Computed values

## tetragonal ordered ZnS$_{0.5}$Se$_{0.5}$ (I-42m, no. 121)
PBEsol results
relative energy vs. the P-4m2 ordering with 33% heteroatomic pairs: -0.647 meV atom⁻¹